First-principles data

Task: estimate the r2SCAN+rVV10 on rescaled rev-vdW-DF2 geometries result for an interstitial O atom beneath the Rh(111) surface (weakest-bound of 3 O_ads per cell (5.3 nm⁻²) taken to its lowest-energy site with depth between 2.15 and 4.3 Å, the rest remaining O_ads) (remark: the same calculation in rev-vdW-DF2 missed its lab check on pure metals; the slab may have a lower magnetic state).
Answer: energy relative to O on the surface 3.01 eV